Simulation summary

formula  symmetry  theory  result
BaNiRu2O8  C2/m  r2SCAN+U  Ni quadrupolar coupling magnitude 8.82 MHz; highest Ni NQR frequency 4.41 MHz; EFG tensor eigenvalue V_zz for Ru 4.13 ×10²¹ V/m²; EFG asymmetry parameter η at the Ru site 0.03; Ru quadrupolar coupling magnitude 45.9 MHz; highest Ru NQR frequency 13.8 MHz
MgAlH5  C2221  r²SCAN  Al quadrupolar coupling magnitude 8.92 MHz; highest Al NQR frequency 2.67 MHz
RbCo2Se3  Cmcm  r²SCAN  Co quadrupolar coupling magnitude 33.8 MHz; highest Co NQR frequency 6.84 MHz
ordered CuGa0.5Al0.5SeS  C2  r²SCAN  Al quadrupolar coupling magnitude 1.04 MHz; highest Al NQR frequency 0.310 MHz; EFG tensor eigenvalue V_zz for Se 14.6 ×10²¹ V/m²; EFG asymmetry parameter η at the Se site 0.77; EFG tensor eigenvalue V_zz for S -6.15 ×10²¹ V/m²; EFG asymmetry parameter η at the S site 0.98